Computed values

bcc W(110) with one adsorbed Si atom per cell, 114 Å² surface cell by LAK + Boltzmann transport (remark: the same calculation in r2SCAN missed its lab check) -> diffuseness 1 - p of electron scattering (share of drift momentum lost, 0 if specular) 0.313, added resistivity times thickness per surface of a thick film (averaged over current directions) 5.11 μΩ cm nm, added resistivity times thickness per surface of a thick film (current along [001]) 6.95 μΩ cm nm, added resistivity times thickness per surface of a thick film (current along [1-10]) 3.27 μΩ cm nm, diffuse-scattering cross-section per defect 32.4 Å², rise in resistivity times thickness over the clean surface's, scaled to one defect per nm² 5.29 μΩ cm nm
glassy InGaZnO₄, In atom (bonded to 5 O at 2.04 to 2.41 Å), undefected host, quenched structure no. 2 by HSE06 on r2SCAN geometries (remark: such values missed their lab check, which had only other elements; a learned potential made the glass; the sign means little, as η is near 1) -> quadrupole coupling C_Q of ¹¹⁵In -215 MHz
an O vacancy near the interface of SiO2 on Si(001) (model 2), 5.0 Å into the amorphous SiO2 from interface 1, total charge +1, reaction: Si-H-Si → Si-Si + H on a nearby anion by r2SCAN (remark: one path at one site in one model; the products have a lower arrangement; only H's modes are counted; not checked against measurements) -> zero-point correction to the forward barrier (with hydrogen) -0.057 eV, zero-point correction to the forward barrier (with deuterium) -0.041 eV, zero-point correction to the reverse barrier (with hydrogen) -0.157 eV, zero-point correction to the reverse barrier (with deuterium) -0.111 eV, zero-point correction to the reaction energy (with hydrogen) 0.099 eV, zero-point correction to the reaction energy (with deuterium) 0.070 eV
amorphous In-Ga-Zn-O (In:Ga:Zn = 1:1:4), O atom (bonded to 2 Ga and 1 Zn; 3.98 Å from the defect) at interstitial H (charge +1; as a hydroxyl; nearest metals Zn at 2.3 Å, Ga at 2.4 Å, Ga at 2.7 Å, Zn at 2.8 Å and Zn at 3.2 Å) by LAK on r2SCAN geometries (remark: such values missed their lab check; a learned potential made the glass; includes a lasting rearrangement of the glass) -> quadrupole coupling C_Q of ¹⁷O 4.75 MHz
aqueous In-O scission with HCl as the etching species (In(OH)F(H₂O)-OIn(OH)₂(H₂O) cluster for In₂O₃), route starting with metal binding of the new group, in 1 M pre-associated etchant with 3 extra explicit solvent waters by B3LYP-D4/C-PCM (remark: this method missed its lab check; the metal has fewer neighbors than in many solids, so may react far more easily than its film; the metal may hold too few waters; ωB97M-V's barriers on metals are below measured ones; forms with a further bridge, which can be much lower, were left out) -> Gibbs energy rise at 25 °C (between the two points that set ωB97M-V's barrier) 35.3 kJ/mol
clean (0001) facet of Ru, reaction Ti(NMe2)4 → Ti(NMe2)3* + NMe2* (Ti(NMe2)4 = tetrakis(dimethylamido)titanium) at a full inhibitor layer of aniline (bound by aniline → C6H6N* + ½ H2; 1.9 per nm²), lateral cell area 1.57 nm², under 10 Pa of gas by transition-state theory on rev-vdW-DF2//r2SCAN+rVV10 (remark: not checked against measurements; from a constrained structure, not a true saddle; with estimated vibrations) -> log10 of the rate constant of the reaction from the adsorbed state in s⁻¹ (250 °C) -5.0
α-aluminum(III) oxide, N interstitial, charge +1, spin 1, about C1 symmetry, nucleus: Al with 5 O at 1.78 to 2.00 Å and 1 N at 1.90 Å, 1.9 Å from the atom with the most spin by HSE06 (remark: a lower, rearranged state exists; the ground state is unsure; the isotropic part lacks core polarization) -> isotropic ²⁷Al hyperfine coupling a 23.4 MHz, axial ²⁷Al hyperfine coupling b (A∥ = a + 2b) 5.02 MHz
a-MoO₃ with 4.1 OH/nm² (Mo native oxide model), reaction O-H* + Ru(dmpd)2 → O-Ru(dmpd)* + Hdmpd (Ru(dmpd)2 = bis(2,4-dimethylpentadienyl)ruthenium), 1.46 nm² periodic slab model by rev-vdW-DF2//r2SCAN+rVV10 (remark: not checked against measurements; one patch of a glass that a learned potential made) -> reaction energy (from the separated reactants to the separated products) -0.13 eV
the reaction CH3C* → CH3* + C* on Hf/N-terminated HfN(100) by rev-vdW-DF2 (remark: not checked against measurements; the program warned about an electronic state) -> reaction energy (each species adsorbed separately) -0.13 eV
the aqueous cleavage of the Si-Ge bond of Si(GeH3)(OH)2-GeH3 (a cluster model of SiGe) by HF with acetic acid, 3 further explicit waters, etchant at 1 mol/L, its parts already together, associative path by LC-ωPBE-D3(BJ)/SMD//B3LYP-D4 (remark: this method missed its lab check) -> Gibbs energy of the product complex relative to the separated reactants (25 °C) -88.4 kJ/mol
epsilon-NiIn (P6/mmm), single-crystalline, (101̄1) top surface, in-plane current with I ⟂ [1̄21̄0], specularity parameter p = 0 at all surfaces by r2SCAN + a Boltzmann size-effect model (remark: not checked against measurements; its bulk resistivity comes from a calculation that missed its lab check) -> square-wire resistivity at 295 K (5 nm wide) 59.1 μΩ cm, square-wire resistivity at 295 K (10 nm wide) 35.9 μΩ cm, square-wire resistivity at 295 K (20 nm wide) 24.3 μΩ cm
amorphous HfO₂ with 6.7 OH per 100 Å² of surface, reaction O-H* + HfCp(NMe2)3 → O-Hf(C5H5)(NMe2)2* + HNMe2 (HfCp(NMe2)3 = (cyclopentadienyl)tris(dimethylamido)hafnium) at a full inhibitor layer of butyltrihydroxysilane (bound by Si(nBu)(OH)3 + OH* → SiC4H11O3* + H2O; 4.2 per nm²), less one molecule per cell,, 1.19 nm² periodic slab model by r2SCAN+rVV10 (remark: not checked against measurements; a lower path may exist; from a constrained structure, not a true saddle; one patch of a glass that a learned potential made; the reference layer relaxed to a lower form) -> transition-state energy (relative to the separated reactants) 3.51 eV, activation barrier (from the adsorbed state) 4.44 eV, shift of the transition-state energy by the inhibitor (inhibited less uninhibited surface, each at its best site) 5.24 eV
amorphous SiO₂ with 4.1 OH per 100 Å² of surface, reaction O-[C3H9Si]* + Ir(acac)3 → O-Ir(acac)2* + [C3H9Si]acac (Ir(acac)3 = tris(acetylacetonato)iridium) at a full inhibitor layer of (dimethylamino)trimethylsilane (bound by SiMe3(NMe2) + H* → SiC3H9* + C2H7N; 2.8 per nm²), 1.45 nm² periodic slab model by r2SCAN+rVV10 (remark: not checked against measurements; from a constrained structure, not a true saddle; one patch of a glass that a learned potential made; the slab has a lower form) -> transition-state energy (relative to the separated reactants) 4.16 eV
8L WSe₂ (AbA BcB CaC AbA BcB CaC AbA BcB stacking), sites labeled bottom to top, uppercase for anions and lowercase for cations by rev-vdW-DF2 with spin-orbit coupling (remark: not checked against measurements) -> valence band maximum relative to the vacuum above (at K) -5.085 eV, share of the valence band maximum on layer 1 from the bottom 0.00 %, share of the valence band maximum on layer 2 from the bottom 0.00 %, share of the valence band maximum on layer 3 from the bottom 0.00 %, share of the valence band maximum on layer 4 from the bottom 0.00 %, share of the valence band maximum on layer 5 from the bottom 0.00 %
β-Si₃N₄(0001) bearing 6.0 NH₂ groups and 6.0 NH groups per nm², reaction N-H* + SiMe3(NEt2) → N-SiMe3* + HNEt2 (first ligand exchange), 1.50 nm² simulation cell by ωB97M-V//r2SCAN+rVV10 (remark: not checked against measurements) -> adsorption energy before reaction (negative if bound) -0.68 eV, reaction energy (from the separated reactants to the separated products) -0.44 eV
gallium monoarsenide (GaAs), vacancy–Si complex (V_As–Si_Ga), total spin moment of 1 μB in the +1 charge state and 0 μB in the 0 charge state by HSE06 (remark: one charge is never the lowest (negative U)) -> transition level above valence band (+1/0) 0.28 eV, transition level below conduction band (+1/0) 1.06 eV